a shorted capacitor of polar (Pca21) Hf0.5Zr0.5O2 (001) between O-ended IrO2(100) electrodes, 8 cation planes thick, ordered alloy, rutile IrO2 strained to fit the film, abrupt single-domain model, polarization counted from cubic fluorite, with 1/2 O added and 1/2 H added for each outermost cation at its top interface, polarized toward the top interface, at the interface that the polarization points toward by r2SCAN+rVV10 (remark: not checked against measurements; the film reconstructed here) => areal density of O-H bonds 3.8 per nm², shortest length of O-H bonds 0.98 Å, mean length of O-H bonds 0.99 Å
Pca2_1 Hf0.5Zr0.5O2(111) ferroelectric capacitor with Pt(111) electrodes under short-circuit boundary conditions, 6 cation planes thick, ordered alloy, fcc Pt strained to fit the film, abrupt single-domain model, polarization counted from cubic fluorite, with 1/2 O added and 1/2 H added for each outermost cation at its top interface, polarized away from the top interface, at the interface that the polarization points away from by r2SCAN+rVV10 (remark: not checked against measurements; an electrode reconstructed) => areal density of O-H bonds 4.4 per nm², shortest length of O-H bonds 1.00 Å, mean length of O-H bonds 1.01 Å